compound, case, theory, remark, ¹⁷O QCC (C_Q) [MHz]
amorphous InGaZnO4 of low density (5.24 g/cm³), "O atom (bonded to 1 In and 2 Ga; 2.87 Å from the defect) at an O vacancy holding two H (charge 0; as two H on metals; the missing O was bonded to 2 In and 1 Ga; nearest metals Ga at 1.8 Å, In at 2.3 Å, In at 2.4 Å, Ga at 3.2 Å and Ga at 3.4 Å)", HSE06 on r²SCAN geometries, such values missed their lab check; a learned potential made the glass, 5.32